compound  space group  case  theory  theoretical E_gap [eV]
SnGeSi2O8  Cmm2  uniaxially strained by +2.4% along [100]  HSE06@PBE  4.2